Calculated properties

Calculations on Cu3Al [Immm] with r²SCAN yield a nearest-neighbour Cu–Al distance of 2.55 Å and a NN Cu–Cu separation of 2.55 Å.
Calculations on MnFe₃ [Pm3̄n] with r²SCAN yield a NN Fe–Fe separation of 2.30 Å and a nearest-neighbour Mn–Fe distance of 2.57 Å.
Calculations on Ca₂Pt₂Si [Fdd2] with r²SCAN yield a nearest-neighbour Pt–Si distance of 2.42 Å and a nearest-neighbour Ca–Pt distance of 2.99 Å.
Calculations on Li₃Ni₂(CO₃)₄ [P1] with r²SCAN+U yield a nearest-neighbour C–O distance of 1.25 Å, a nearest-neighbour Ni–O distance of 1.89 Å and a nearest-neighbour Li–O distance of 1.90 Å.
With r²SCAN, we obtain for La10Sn3As3 [P-62m] a NN La–La separation of 3.07 Å, a nearest-neighbour La–As distance of 3.09 Å and a nearest-neighbour La–Sn distance of 3.18 Å.
Calculations on Ga₂TeSe₂ [Cc] with r²SCAN+rVV10 yield a nearest-neighbour Ga–Se distance of 2.34 Å and a nearest-neighbour Ga–Te distance of 2.62 Å.
Calculations on SrIrZn₃ [P4/nmm] with r²SCAN yield a nearest-neighbour Ir–Zn distance of 2.45 Å and a nearest-neighbour Sr–Zn distance of 3.32 Å.
Calculations on BiSc₅Te₄ [Immm] with r²SCAN+rVV10 yield a nearest-neighbour Sc–Te distance of 2.93 Å and a nearest-neighbour Bi–Sc distance of 2.94 Å.
With r²SCAN, we obtain for La2CrO2Se2 [P-1] a nearest-neighbour Cr–O distance of 2.00 Å, a nearest-neighbour La–O distance of 2.34 Å and a nearest-neighbour Cr–Se distance of 2.67 Å.
Calculations on RbNiH3 [P63/mmc] with r²SCAN yield a nearest-neighbour Ni–H distance of 1.68 Å and a nearest-neighbour Rb–H distance of 2.97 Å.
Calculations on NiMn(PO₄)₂ [P2₁/m] with r²SCAN+U yield a nearest-neighbour P–O distance of 1.49 Å, a nearest-neighbour Mn–O distance of 1.87 Å and a nearest-neighbour Ni–O distance of 1.94 Å.
Calculations on La₃Pt₈Al [R3m] with r²SCAN yield a nearest-neighbour Pt–Al distance of 2.54 Å, a NN Pt–Pt separation of 2.71 Å and a nearest-neighbour La–Pt distance of 3.02 Å.
Calculations on Rb3Pd2Br7 [I4/mmm] with r²SCAN+rVV10 yield a nearest-neighbour Pd–Br distance of 2.60 Å and a nearest-neighbour Rb–Br distance of 3.39 Å.
Calculations on Rb2CaCuCl5 [Cmc21] with r²SCAN+rVV10 yield a nearest-neighbour Cu–Cl distance of 2.25 Å, a nearest-neighbour Ca–Cl distance of 2.67 Å and a nearest-neighbour Rb–Cl distance of 3.15 Å.
With r²SCAN, we obtain for Co₅RhAl₆ [Cmmm] a nearest-neighbour Co–Al distance of 2.45 Å and a nearest-neighbour Rh–Al distance of 2.51 Å.
Calculations on MnNi₆Rh₂ [C2/m] with r²SCAN yield a NN Ni–Ni separation of 2.46 Å, a nearest-neighbour Ni–Rh distance of 2.51 Å and a nearest-neighbour Mn–Rh distance of 2.56 Å.
Calculations on C₁₄H₁₈N₄Se₂ [P1̄] with r²SCAN+rVV10 yield a nearest-neighbour C–H distance of 1.08 Å, a nearest-neighbour C–N distance of 1.33 Å and a nearest-neighbour C–Se distance of 1.93 Å.
With r²SCAN, we obtain for Zr₂AgGa₂ [C2/m] a NN Ga–Ga separation of 2.44 Å, a nearest-neighbour Ag–Ga distance of 2.50 Å and a nearest-neighbour Zr–Ga distance of 2.80 Å.
With r²SCAN+U, we obtain for CsMnO₂ [C2/c] a nearest-neighbour Mn–O distance of 1.88 Å and a nearest-neighbour Cs–O distance of 2.97 Å.
Calculations on Rb₄CuZn₃F₁₂ [I4/mmm] with r²SCAN yield a nearest-neighbour Cu–F distance of 1.91 Å, a nearest-neighbour Zn–F distance of 2.01 Å and a nearest-neighbour Rb–F distance of 2.90 Å.
Calculations on Y2MgRh5Ge2 [P4/mbm] with r²SCAN yield a nearest-neighbour Rh–Ge distance of 2.44 Å, a nearest-neighbour Y–Ge distance of 2.80 Å and a nearest-neighbour Mg–Rh distance of 2.81 Å.
Calculations on MnCo₃Ga₂ [Cmmm] with r²SCAN yield a nearest-neighbour Co–Ga distance of 2.43 Å and a nearest-neighbour Mn–Co distance of 2.49 Å.
Calculations on Y₂AuTe [Cmcm] with r²SCAN+rVV10 yield a nearest-neighbour Y–Au distance of 2.92 Å and a nearest-neighbour Y–Te distance of 3.07 Å.
Calculations on BaPt₂Cd₄ [P4₂/mnm] with r²SCAN yield a nearest-neighbour Pt–Cd distance of 2.80 Å and a nearest-neighbour Ba–Pt distance of 3.33 Å.
Calculations on NbMoRh6 [P-6m2] with r²SCAN yield a NN Rh–Rh separation of 2.69 Å, a nearest-neighbour Mo–Rh distance of 2.70 Å and a nearest-neighbour Nb–Rh distance of 2.71 Å.
With r²SCAN, we obtain for Au₈In [I4/mmm] a NN Au–Au separation of 2.91 Å and a nearest-neighbour Au–In distance of 2.91 Å.
Calculations on Ca₂PdAl₁₂ [P4/nbm] with r²SCAN yield a nearest-neighbour Pd–Al distance of 2.55 Å, a NN Al–Al separation of 2.56 Å and a nearest-neighbour Ca–Al distance of 3.17 Å.
With r²SCAN, we obtain for Fe₁₃Ga₃ [Amm2] a NN Fe–Fe separation of 2.46 Å and a nearest-neighbour Fe–Ga distance of 2.48 Å.
With r²SCAN, we obtain for Zr₂WB₆ [P6/mmm] a NN B–B separation of 1.76 Å, a nearest-neighbour W–B distance of 2.48 Å and a nearest-neighbour Zr–B distance of 2.51 Å.
With r²SCAN+rVV10, we obtain for CrPSe₄ [P1̄] a nearest-neighbour P–Se distance of 2.16 Å and a nearest-neighbour Cr–Se distance of 2.56 Å.
Calculations on K5AgI4 [I4/mmm] with r²SCAN+rVV10 yield a nearest-neighbour K–Ag distance of 3.46 Å and a nearest-neighbour K–I distance of 3.48 Å.
Calculations on Cs₂Sc₂ZrSe₆ [C2/m] with r²SCAN+rVV10 yield a nearest-neighbour Zr–Se distance of 2.70 Å, a nearest-neighbour Sc–Se distance of 2.71 Å and a nearest-neighbour Cs–Se distance of 3.53 Å.